Calculated properties

Rb2CuCl4 (rubidium tetrachlorocuprate) [Cmce] by vdW-DF3-opt2 -> calculated band gap 0.27 eV
zinc-blende InP [F-43m] by r2SCAN+rVV10 -> TO phonon frequency at Γ 300 1/cm; vs measured: zone-centre TO phonon 303.7 cm⁻¹ (300 K, undoped semi-insulating, Raman scattering)
BaSnS2 [P21/c] by revPBE+D3 -> ΔH_f -1.41 eV per atom
orthorhombic chromium monoboride by PBE0 -> ΔH_f -0.09 eV per atom; vs measured: formation enthalpy -75.31 kJ/mol (298 K)